| Crystal | Symmetry | Theory | Remark | Result | expt. |
|---|---|---|---|---|---|
| Hf3Zr2Ir13Pd2 | P4/mmm | r2SCAN meta-GGA | - | energy of formation -0.8 eV/atom | - |
| TlPrTe2 | R-3m | HSE06 hybrid DFT | 4f levels left out | calculated least direct gap 1.91 eV | - |
| Cs2Pb(SeO3)2 | R-3m | HSE06 hybrid DFT | - | calculated least direct gap 4.66 eV; density 5.20 g/cm³; energy above competing phases 3 meV/atom | - |
| LiRhH3 | Pm-3m | r2SCAN meta-GGA | - | Bader charge of H -0.29 e | - |
| FeF2 | P-3m1 | r2SCAN+rVV10 | - | density 4.37 g/cm³; energy above competing phases 121 meV/atom; cohesive energy 4.50 eV/atom | FeF2 (P42/mnm): cohesive energy 4.29 eV per atom (heats of formation); FeF2 (rutile, P42/mnm): density 4.28 g/cm³ |
| NaBaBi | F-43m | HSE06 hybrid DFT | - | calculated band gap 1.3 eV | - |
| Ba2SrTeO6 | R-3 | r2SCAN meta-GGA | - | calculated least direct gap 4.38 eV | - |
| CsVF3 | Pm-3m | HSE06 hybrid DFT | - | calculated least direct gap 5.00 eV; density 5.06 g/cm³ | - |
| Fe3Sn | Fm-3m | DFT (PBE) | - | energy of formation 0.1 eV/atom | - |
| LiAuCl2 | R-3m | r2SCAN+D4 | - | energy of formation -1.2 eV/atom | - |
| La2CuAu2 | P4/mbm | DFT (PBE) | - | net moment 0.0 μB/atom | - |
| Ca2NbNi3Sb3 | Imm2 | DFT (PBE) | - | density 6.39 g/cm³; cohesive energy 4.25 eV/atom | - |